With LAK on r2SCAN geometries, we obtain for a Ga atom (neighbours O at 1.83, 1.84, 1.85 and 1.87 Å; nearest metal Zn at 3.01 Å; 2.47 Å from the defect) at interstitial H (charge +1; as a hydroxyl; nearest metals Ga at 2.5 Å, In at 2.7 Å, Zn at 3.0 Å, In at 3.2 Å and Ga at 3.6 Å) in amorphous phase of InGaZnO4 (270 K/ps quench) (remark: such values missed their lab check; a learned potential made the glass) a quadrupole coupling C_Q of ⁷¹Ga of -12.0 MHz and a field-gradient asymmetry η of 0.44.